[r2SCAN+rVV10 with HSE06 band edges] TiAl (110) on ZnCl2 (010) (remark: this method failed a lab check: a barrier's change between two metals on one substrate): φBn = 1.56 eV, φBp = 4.01 eV
[dielectric-dependent PBE0] film of a-Hf0.6Mg0.4O1.6 on 1L WS2 (remark: a learned potential made the glass; this method failed its lab check): theoretical forbidden gap width of the dielectric = 6.237 eV
[r2SCAN with HSE06 band edges] crystalline Ti3WC4 on amorphous HfO2 with 4.5 O/nm² between them (remark: a learned potential made the glass; doubtful): φBp = 4.285 eV
[r2SCAN+rVV10] WO3 (−101)/Au (111) interface (remark: this method failed a lab check: a work of adhesion's change between two substrates): work of separation W_sep = 0.39 J/m^2, work of adhesion (limited to the metal's work of cohesion) = 0.39 J/m^2, contact angle = 133 deg
[DFT-r2SCAN] interface between MoPt and a-Al2O3 (remark: a learned potential made the glass): work function of the metal surface exposed by separating the interface = 4.452 eV, W_sep (unrelaxed) = 1.811 J/m^2
[r2SCAN with HSE06 band edges] YSb/InAlAs2 (001) interface (remark: this method failed a lab check: a barrier's change between two contacts on one III–V crystal; this method failed a lab check: a barrier's change between two nitrides or other such compounds on Si or Ge): φBn = 0.18 eV, φBp = 1.18 eV
[r2SCAN+rVV10] P6422 TaSi2(10-11) on Pnma Ca2Si(001): smallest cross-interface atomic separation = 2.33 Å, interfacial dipole = 2.25 eV
[r2SCAN+rVV10] monolayer GaS on Bi(01-12): Wad (unrelaxed) = 0.261 J/m^2, interfacial spacing = 3.473 Å, WF of the contact = 4.137 eV, vacuum level shift on adding the 2D layer = 0.022 eV
[r2SCAN+rVV10] NiSi2 (110)/Al3Sc (111) interface: interfacial separation = 2.15 Å
[r2SCAN+rVV10] PdTe2 (0001)/Dy2O3 (110): smallest cross-interface atomic separation = 2.03 Å, interfacial dipole = 1.17 eV
[r2SCAN with HSE06 band edges] V3Si on GaN(10-10) (remark: this method failed its lab check): φBn = 0.62 eV, φBp = 2.53 eV
[r2SCAN+rVV10] In2O3 (110)/BeTe (110): work of separation W_sep = 1.07 J/m^2, smallest cross-interface atomic separation = 1.49 Å, interfacial dipole = -1.18 eV
[HSE06 with spin–orbit coupling] InAsP (P content 43.75%)/InP heterojunction on InP(110): electron barrier from InAs0.5625P0.4375 into InP = 0.208 eV, hole barrier from InAs0.5625P0.4375 into InP = 0.385 eV, theoretical Eg(InAs0.5625P0.4375) = 0.791 eV, theoretical Eg(InP) = 1.384 eV
[r2SCAN with HSE06 band edges] crystalline Zr on amorphous HfO2 (remark: a learned potential made the glass; doubtful): φBp = 4.258 eV
[r2SCAN with hybrid band edges] film of a-Ge0.6Mg0.4O1.6 on GaN (remark: a learned potential made the glass): hole barrier from GaN into Ge0.6Mg0.4O1.6 = 1.82 eV
[DFT-r2SCAN] amorphous Hf0.7Al0.3O1.85 on AlGaAs2 (remark: a learned potential made the glass; this method failed its lab check): dielectric film density = 7.587 g cm⁻³, optical dielectric constant of the insulator = 3.760
[DFT-r2SCAN] interface between MoTl and a-ZrO2 (remark: a learned potential made the glass; this method failed a lab check: effective work function on HfO₂): Φm,eff = 4.021 eV
[r2SCAN+rVV10 with HSE06 band edges] Y2O3 (110)/cubic ZrO2 (110) heterointerface: hole barrier from Y2O3 into ZrO2 = -0.57 eV, electron barrier from ZrO2 into Y2O3 = 0.12 eV
[r2SCAN+rVV10] HoMg (100)/Ir3Ge7 (100): work of separation W_sep = 3.27 J/m^2, smallest cross-interface atomic separation = 2.60 Å, contact potential difference = -1.53 eV
[r2SCAN+rVV10] ScAuSn (110)/Sb2S3 (100): work of separation W_sep = 1.21 J/m^2, smallest cross-interface atomic separation = 2.46 Å, interfacial dipole = -0.63 eV
[r2SCAN+rVV10 with HSE06 band edges] NaTaO3 (120)/Os (0001) interface: φBn = 0.81 eV
[r2SCAN+rVV10] Pr2O2Se (01-11)/AlInP2 (001) [zincblende (100)]: work of separation W_sep = 0.90 J/m^2, smallest cross-interface atomic separation = 2.17 Å, interfacial dipole = -0.72 eV
[HSE06 with spin–orbit coupling] Cd0.1875Mg0.8125S0.3125Se0.6875/Zn0.75Mg0.25S0.5625Se0.4375 heterojunction on GaAs(001): electron barrier from Cd0.1875Mg0.8125S0.3125Se0.6875 into Zn0.75Mg0.25S0.5625Se0.4375 = 0.040 eV, hole barrier from Cd0.1875Mg0.8125S0.3125Se0.6875 into Zn0.75Mg0.25S0.5625Se0.4375 = -0.177 eV, theoretical Eg(Cd0.1875Mg0.8125S0.3125Se0.6875) = 3.046 eV, theoretical Eg(Zn0.75Mg0.25S0.5625Se0.4375) = 2.909 eV
[r2SCAN+rVV10 with HSE06 band edges] MgO (100)/NiO (100) heterointerface: hole barrier from MgO into NiO = -1.21 eV, electron barrier from NiO into MgO = 0.86 eV